{"compound": "4H-SiC(0001), with one OH on each top Si atom", "system": "N atom (in C5H9N2, which has no bond to the surface; bonded to 3 C; one of 2 alike) of reacted 1,3-dimethylimidazol-2-ylidene (turned into C5H9N2 (with H from the slab, with no bond to the surface)), coverage 1.02 per nm²", "method": "PBEsol ΔSCF on r2SCAN+rVV10 geometries", "remark": "not checked against measurements; an idealized termination; other products may be lower; less sure, as electrons probably drifted into a level that the hole pulls down", "core-level N 1s binding-energy shift (relative to N bonded to 3 C in gaseous IMe) [eV]": 1.61}
{"compound": "CF3C⁻ formation by gas-phase elimination of atomic N from CF3CN⁻", "system": "parent molecule: trifluoroacetonitrile", "method": "ωB97M-V//ωB97X-D3(BJ)", "remark": "not checked against measurements", "dissociation energy at 0 K [eV]": 6.77}
{"compound": "C(ads) on the Ir (100) facet", "system": "1.7 C/nm², most stable site", "method": "rev-vdW-DF2", "remark": "the real surface reconstructs, unlike this one", "vibrational frequency of C in the fixed host (lowest of three modes) [cm⁻¹]": 347, "vibrational frequency of C in the fixed host (middle of three modes) [cm⁻¹]": 502, "vibrational frequency of C in the fixed host (highest of three modes) [cm⁻¹]": 503}
{"compound": "reaction of Al(CH3CH(CH2)CH3)3Cl* with TiCl3* to form Al(CH3CH(CH2)CH3)2Cl* and Ti(CH3CH(CH2)CH3)Cl3* on aluminum-terminated Al3Ti(110)", "method": "rev-vdW-DF2", "remark": "this method puts whole depositions too far uphill", "reaction energy (each species adsorbed separately) [eV]": -0.66}
{"compound": "reaction Ni(iPr-amd)2* → Ni(iPr-amd)* + iPr-amd* on Ni-terminated δ-Ni2Si(100) (axes b < a < c)", "system": "iPr-amd: N,N'-diisopropylacetamidinate", "method": "r2SCAN+rVV10//rev-vdW-DF2", "remark": "this method puts whole depositions too far uphill", "reaction energy (each species adsorbed separately) [eV]": -1.83}
{"compound": "bare NiSi(010), in the setting Pnma, whose b is the shortest axis", "system": "surface Ni atom (bonded to 4 Si, and to Cl of the adsorbate; 0.2 Å above the adsorbate-free surface's top heavy atom) beside reacted SiH2Cl2 (split into ClH2Si (on Ni and Si) and Cl (on Si)), coverage 0.89 per nm²", "method": "PBEsol ΔSCF on r2SCAN+rVV10 geometries", "remark": "its lab check passed, but had no case like this; the thin slab distorts; the surface is metastable, as it has a lower form; its calibration, in a metal, may not carry over; other products may be lower", "core-level Ni 2p3/2 binding energy (from the Fermi level, calibrated to one measured line) [eV]": 852.77}
{"compound": "dissociation of BH2N(C(CH3)(NCH3))(CH3)* into BHN(C(CH3)(NCH3))(CH3)* and H* on Ru(10-15)", "method": "harmonic transition-state theory on optB88-vdW//rev-vdW-DF2", "remark": "the same calculation in rev-vdW-DF2 missed its lab check on barriers; a bond is so stretched that an adsorbate may be little more than its pieces", "log10 of the backward rate constant in s⁻¹ (300 °C, per site at unit coverages)": 7.5}
{"compound": "InGaZnO4", "space_group": "P2/m", "system": "F on O's site next to interstitial F, with its cations ordered, in its lowest form at each charge", "method": "HSE06", "remark": "the supercell may bias an open shell's anisotropy; not checked against measurements", "slope of the formation energy with tensile biaxial strain in the (001) plane (charge +1, Fermi level at the valence band top) [meV/%]": -151, "slope of the formation energy with tensile strain under uniaxial stress along [100] (charge +1, Fermi level at the valence band top) [meV/%]": -40}
{"compound": "zinc-blende aluminum antimonide", "system": "molybdenum at an interstitial site", "method": "r2SCAN+rVV10 with HSE06 band edges", "remark": "a lower state may be missing", "zero phonon line (electron capture at charge +1) [eV]": 1.18, "relaxation energy (electron capture at charge +1) [eV]": 0.13, "mean phonon energy (electron capture at charge +1) [meV]": 31, "lower bound on the Huang Rhys factor (electron capture at charge +1)": 4.1, "classical barrier to nonradiative capture (electron capture at charge +1) [eV]": 2.16, "emission width at 300 K (electron capture at charge +1) [eV]": 0.20}
{"compound": "atomic O adsorbed on bare anatase TiO2(001)", "system": "areal density of adsorbates: 0.78 nm⁻²", "method": "ωB97M-V//r2SCAN+rVV10", "remark": "not checked against measurements; the real surface's reconstruction is left out; a bond of the surface opens", "adsorption energy (negative if bound) [eV]": -2.63, "adsorption energy (against half a free O2 molecule) [eV]": 0.04}
{"compound": "Ca + Cu system (two neutral atoms in free space)", "system": "lowest-energy electronic solution found, classical scattering integral over the repulsive part of the pair potential, Cu impact on Ca at rest, energy as E_lab", "method": "scalar-relativistic r2SCAN", "remark": "not checked against measurements", "nuclear stopping cross section (at 259 eV) [eV Å²]": 391, "nuclear stopping cross section (at 776 eV) [eV Å²]": 698, "nuclear stopping cross section (at 2586 eV) [eV Å²]": 1240, "nuclear stopping cross section (at 7757 eV) [eV Å²]": 1860}
{"compound": "orthorhombic La2Zn5Pb", "space_group": "Cmcm, #63", "system": "at the r2SCAN equilibrium geometry, lattice constants ordered a < c < b", "method": "PBEsol + Boltzmann transport with a constant relaxation time", "remark": "the same calculation in r2SCAN missed its lab check on Hall coefficients for a constant mean free path; a component's sign depends on the scattering that is assumed; so anisotropic that a polycrystal's value can lie far from the mean", "ordinary weak-field Hall coefficient at 295 K (negative if electron-like) (field along a) [×10⁻¹⁰ m³/C]": -6.35, "ordinary weak-field Hall coefficient at 295 K (negative if electron-like) (field along b) [×10⁻¹⁰ m³/C]": -0.237, "ordinary weak-field Hall coefficient at 295 K (negative if electron-like) (field along c) [×10⁻¹⁰ m³/C]": 5.66, "ordinary weak-field Hall coefficient at 295 K (negative if electron-like) (averaged over directions) [×10⁻¹⁰ m³/C]": -0.309}
{"compound": "1H-MoS2 monolayer, free-standing, with one top-side S point vacancy and one Cu atom", "system": "relaxed adsorption configuration, approached from below", "method": "r2SCAN+rVV10", "Bader charge of Cu [e]": 0.58, "Hirshfeld moment of Cu [μB]": 0.03, "net spin moment [μB]": 1, "shortest Cu-S distance [Å]": 2.21, "shortest Cu-Mo distance [Å]": 2.66}
{"compound": "the reaction CH3CH2OH* → CH3CHOH* + H* on Rh(111) precovered with 9.9 CO per nm²", "system": "1.01 nm² cell", "method": "RPBE//rev-vdW-DF2", "remark": "not checked against measurements; includes a transfer of charge that depends on the cell, and is probably overstated", "reaction energy (each species adsorbed separately) [eV]": -0.44}
{"compound": "Gd-doped wurtzite Al0.67Sc0.33N with Gd on 4.17% of cation sites", "system": "unstressed, one Al30Sc16Gd2N48 SQS, uniform polarity inversion across the flat-layer hexagonal state", "method": "PBEsol", "spontaneous polarization (half the charge switched along c) [μC/cm²]": 104.1}
{"compound": "gas-phase dissociation ScCl2(OiPr) → ScCl2 + OiPr", "method": "B2GP-PLYP-D3(BJ)//ωB97X-D3(BJ)", "remark": "not checked against measurements", "bond dissociation energy at 0 K [eV]": 5.41}
{"compound": "one Rh atom on free-standing graphene with a six-atom hole (one ring) whose 6 rim atoms each carry one F", "method": "r2SCAN+rVV10", "remark": "this method missed its lab check; a lower state that displaces an atom of the sheet isn't counted", "binding energy (at its deepest site, against the free atom, positive if bound) [eV]": 1.84, "energy relative to bulk Rh (at its deepest site) [eV]": 3.95, "energy relative to an adatom on the pristine sheet (at its deepest site) [eV]": -0.45}
{"compound": "pseudomorphic Ni on Au(100)", "method": "rev-vdW-DF2", "remark": "the same calculation in r2SCAN+rVV10 missed its lab check on wetting; the program warned about an electronic state", "binding energy per atom of the first monolayer against free atoms (positive if bound) [eV]": 3.92}
{"compound": "rutile TiO2/ZrO2 (001) superlattice", "system": "1 and 1 cation planes in turn, stress-free, space group Cmc21, the ideal rutile cell's axes a ≤ b", "method": "LDA", "remark": "the same calculation in PBEsol on the r2SCAN+rVV10 structure missed its lab check", "optical permittivity along a": 5.82, "optical permittivity along b": 5.82, "optical permittivity along c": 6.21}
{"compound": "interstitial O in amorphous In-Ga-Zn oxide (In:Ga:Zn = 1:3:6)", "system": "at a site where it rests at charge 0 as a peroxide ion, with O bonded to Zn at 2.04 Å, In at 2.27 Å, Zn at 2.34 Å, and O bonded to Zn at 1.99 Å, Zn at 2.12 Å", "method": "r²SCAN", "remark": "a learned potential made the glass; not checked against measurements, and a related check on crystals missed; a single hole may be bound too weakly; one site in one model", "effective correlation energy U [eV]": 0.14}
{"compound": "monoclinic (P21/c) HfO2 with Sr on 6.25% of the cation sites and compensating vacancies on 3.12% of the O sites", "system": "stress-free, one quasi-random Hf30Sr2O62 cell", "method": "r2SCAN+rVV10", "density [g/cm³]": 9.691, "effective polar phonon frequency [cm-1]": 330}
{"compound": "lanthanum interstitial in amorphous Ga2O3", "system": "q = +3, midgap Fermi level, mean over the most stable site in each supercell", "method": "DD-PBE0 on r2SCAN geometries", "remark": "not checked against measurements; a learned potential made the glass", "solution energy (against a free La atom) [eV]": -12.08}
{"compound": "formation of neutral [Cu(C3H4N2)(OH)] from [Cu(C3H4N2)(H2O)3]⁺ in aqueous solution with release of H⁺ and 2 H2O", "system": "ligand, in any protonation state: pyrazole", "method": "r2SCAN-D4/SMD//B3LYP-D4 with 12 explicit outer waters", "remark": "the same calculation in ωB97M-V/SMD missed its lab check; the method's mean absolute error on like measurements is 2.6 log units", "pKa at 25 °C": 8.1}
{"compound": "near-interface oxygen vacancy in a-Al2O3/a-InGa3Zn2O8", "system": "a-Al2O3 side, 4.2 Å from interface 1, site with 4 Al nearest neighbors", "method": "r²SCAN", "remark": "one site in one model; a lower structure may be missing; the same calculation in HSE06 missed its lab check", "effective correlation energy U (charge +1) [eV]": -1.00}